crystal  symmetry  case  method  remark  result
reaction CoCp(CO)2* → Co(CO)2* + (Cp)* on Co/Si-terminated CoSi(100) precovered with 5.1 CH3 per nm²  -  1.56 nm² of surface per periodic cell  harmonic transition-state theory on RPBE//rev-vdW-DF2  DFT didn't follow the whole path; may be too fast, as any rise to the separated fragments isn't counted  decadic logarithm of the reactive sticking coefficient at 300 °C in the absence of blocking by the layer -18.0
bare CuO(111)  -  reaction Cu* + BF3(g) → [1 B in Cu's place, with 1 F adsorbed]* + CuF2(g) at a top Cu atom (originally bonded to 3 O), 1.39 nm² cell  HSE06-D3(BJ)//r2SCAN+rVV10  not checked against measurements; r2SCAN+rVV10 distorts this crystal's cell  energy change of the conversion reaction 2.29 eV
α-cristobalite SiO2(101) with 4.9 single silanols per nm²  -  band of the rock of CH3 bonded to C (mixed with the C-C stretch of CH3 bonded to C; symmetric N-C stretch of CH2 bonded to C and N; the 3rd highest in wavenumber of 7 such; one mode per cell) at the reacting site after the step O-H* + Hf(NEt2)4 → O-Hf(NEt2)3* + HNEt2, 1.6 nm² cell  PBEsol  not checked against measurements; the product may have lower forms; rough, from few k-points  IR band intensity per simulation cell (sum over both field directions parallel to the surface) 45 km/mol
Hf0.5Zr0.5O2:Se in the polar Pca21 orthorhombic phase, 3.12% anion-site substitution  -  fully relaxed Hf16Zr16O62Se2 supercell, one special quasi-random structure  HSE06 on r2SCAN+rVV10 geometries  not checked against measurements  computed band gap (counting any defect levels) 3.32 eV
interstitial H in amorphous In-Ga-Zn oxide (In:Ga:Zn = 1:1:4)  -  156-atom sample no. 4, Fermi level at the conduction band minimum, against ½H2  HISS  a learned potential made the glass; the activation energy is too high, to judge by measurements  formation energy of the most stable site plus percolation barrier for migration, charge +1 0.54 eV
Si(GeH3)(OH)F-GeH3 dissolved in water  -  before reaction begins at the bond denoted by the dash  B3LYP-D4/C-PCM  -  Si–Ge distance to the leaving group 2.391 Å
reaction Si2Cl6* → 2 SiCl3* on Ni/Si-terminated NiSi(111) precovered with 7.8 Ni per nm²  -  1.16 nm² of surface per periodic cell  harmonic transition-state theory on RPBE//rev-vdW-DF2  an adsorbed state may be short-lived; the path may rise further; only an estimate, as no saddle converged; may be too fast, as any rise to the separated fragments isn't counted; the reactant is unbound in this method, so this means little  log10 of the forward rate constant in s⁻¹ at 200 °C 12.1; log10 of the forward rate constant in s⁻¹ at 300 °C 12.1; log10 of the forward rate constant in s⁻¹ at 400 °C 12.1
Si2N2O  Cmc21  sinoite-type, axes ordered c < b < a, [100] uniaxial tension, transverse and shear stresses relaxed  r²SCAN  this method missed its lab check; in r2SCAN an instability sets in before the peak  tensile σ_ideal (first true-stress peak) 73.6 GPa; theoretical strength as a fraction of the modulus of elasticity E 0.249
interstitial C transport along the Σ5 (210)[001] symmetric tilt grain boundary of CsCl-prototype RuAl  -  -  r²SCAN  not checked against measurements  defect formation energy at the boundary minus that of the same defect in bulk RuAl -0.61 eV
t-Hf0.5Zr0.5O2 (001) slab in vacuum (P42/nmc, 6 cation layers)  -  indices based on a 3.6 × 3.6 × 5.2 Å unit cell, alternating Hf/Zr layers, 1 substitution(s) of 2 Cl for one O per 26 Å² on each side  one-shot HSE06 on r2SCAN+rVV10 orbitals and geometries  not checked against measurements; it may have no barrier to the lower form; only metastable; the k-mesh can miss a band edge  computed band gap (counting any surface states) 4.58 eV
vitreous SnO2  -  one Kr atom, at one cell's bottleneck, in a ring of 5 Sn and 5 O atoms, centred 1.64 Å from the nearest atom of the undisturbed glass, closest contact Kr to O 2.59 Å  r2SCAN on r2SCAN+rVV10 geometries  not checked against measurements; a learned potential made the glass; bonds of the glass change  activation energy for permeation, from the gas phase to the top of the easiest path through the glass 5.07 eV; overall diffusion barrier along the optimal minimum-energy path (MEP) through the glass, referenced to the lowest-energy site 3.09 eV
monoclinic ZrO2  -  palladium dopant on a zirconium site (PdZr), charge +1, spin 1/2, about C1 symmetry, nucleus: O with 3 Zr at 2.03 to 2.18 Å, 2.99 Å from the atom with the most spin  DD-PBE0 on HSE06 geometries  a lower, rearranged state exists  Fermi contact hyperfine coupling a_iso of ¹⁷O -3.29 MHz; ¹⁷O dipolar hyperfine coupling T (A∥ = a_iso + 2T) -4.35 MHz; eQV_zz/h at the ¹⁷O nucleus -1.05 MHz; Voronoi spin population of the atom 0.024 electrons